Computed values

We ran r2SCAN on Hf<sub>24</sub>ZrSi<sub>7</sub>O<sub>64</sub> (space group P-42m, No. 111) and found that its computed E<sub>g</sub> is 5.1 eV.
When double perovskite NaLaMgWO<sub>6</sub> (space group C2/m, No. 12) is calculated with r2SCAN, the computed E<sub>g</sub> is 3.6 eV.
When lanthanum hafnate pyrochlore is calculated with HSE06, the computed E<sub>g</sub> is 6.0 eV. In experiments on La2Hf2O7 (Fd-3m), the band gap is 5.6 eV (film, photoconductivity).
When Ga<sub>8</sub>Ta<sub>7</sub>MoF<sub>48</sub> (space group P1, No. 1) is calculated with HSE06, the computed E<sub>g</sub> is 2.3 eV.
When Tl2TeO2F4 (space group C2/m) is calculated with r2SCAN+rVV10, the computed E<sub>g</sub> is 3.2 eV.
We ran GW (G0W0@r2SCAN) on SrSnO2 (space group Pmmn) (start: r²SCAN) and found that its computed E<sub>g</sub> is 2.4 eV.
When SrAl<sub>4</sub>O<sub>7</sub> (strontium dialuminate) (space group C2/c, No. 15) is calculated with G0W0 with spin-orbit coupling, the computed E<sub>g</sub> is 7.0 eV. In experiments on SrAl4O7 (C2/c), the optical gap is 5.11 eV (powder, doped with 15% Dy3+, combustion synthesis, UV absorption).
When Ga<sub>2</sub>VO<sub>4</sub> (space group Imma, No. 74) is calculated with r2SCAN+rVV10, the computed E<sub>g</sub> is 0.0 eV.
When Ca<sub>2</sub>Pt<sub>3</sub>Si (space group R-3m, No. 166) is calculated with r2SCANh, the computed E<sub>g</sub> is 0.0 eV.
We ran HSE06+D3 on Hg<sub>3</sub>ZnTe<sub>4</sub> (space group I-42m, No. 121) and found that its computed E<sub>g</sub> is 0.6 eV.
When In<sub>4</sub>AsP<sub>3</sub> (space group Amm2, No. 38) is calculated with HSE06, the computed E<sub>g</sub> is 1.1 eV.
We ran r2SCAN+U on Ca8La8Mn7Fe8VO48 (space group P1) and found that its computed E<sub>g</sub> is 0.9 eV.
When Ba16Co15RhO48 (space group P-1) is calculated with r2SCAN+U, the computed E<sub>g</sub> is 0.3 eV.
When Pd<sub>3</sub>TlH (space group Pm-3m, No. 221) is calculated with r2SCAN, the computed E<sub>g</sub> is 0.0 eV.
When Sn8Ge7WF48 (space group Fmmm) is calculated with r2SCAN0, the computed E<sub>g</sub> is 3.5 eV.
When Zn<sub>2</sub>GeSe<sub>4</sub> (space group I-4, No. 82) is calculated with G0W0 with spin-orbit coupling, the computed E<sub>g</sub> is 2.2 eV.
When AgCuCdSiTeSe3 (space group P1) is calculated with HSE06, the computed E<sub>g</sub> is 1.3 eV.
When SnSe<sub>2</sub> (tin diselenide) (space group P2<sub>1</sub>/c, No. 14) is calculated with DD-RSH-CAM with spin-orbit coupling, the computed E<sub>g</sub> is 2.8 eV. In the lab, SnSe2 (CdI2 type, P-3m1) shows a band gap of 1.03 eV (single crystal, 77 K, indirect, forbidden transitions, phonon energy ignored, optical absorption edge).
When Gd<sub>2</sub>SnSe<sub>5</sub> (space group Pbam, No. 55) is calculated with r2SCAN, the computed E<sub>g</sub> is 0.0 eV. Experimentally, Gd2SnSe5 (phase not stated) has an optical gap of 1.7 eV.
We ran G0W0 with spin-orbit coupling on Sr2Nb2O7 (space group Cmc21) and found that its computed E<sub>g</sub> is 4.6 eV. In experiments on Sr2Nb2O7 (Cmc21), the band gap is 3.9 eV (layered perovskite).
We ran HSE06 on smithsonite (ZnCO3) (space group R-3c) and found that its computed E<sub>g</sub> is 5.8 eV.
When Sr<sub>3</sub>Mg<sub>8</sub>Mn(PO<sub>4</sub>)<sub>8</sub> (space group P-3, No. 147) is calculated with PBE0, the computed E<sub>g</sub> is 6.2 eV.
When AgCuZnSiTe<sub>4</sub> (space group I-4, No. 82) is calculated with HSE06, the computed E<sub>g</sub> is 1.0 eV.
When Ba<sub>2</sub>SeO<sub>5</sub> (space group I4mm, No. 107) (start: r²SCAN) is calculated with GW (G0W0@r2SCAN), the computed E<sub>g</sub> is 4.8 eV.